First-principles data

Ir2PdNiSi2Ge2 [Pm] | PW91 (remark: doubtful: it includes the strain energy of another functional's geometry) | alloy formation enthalpy from the Pm parent compounds Ir2PdNiSi4 and Ir2PdNiGe4 38.80 meV per atom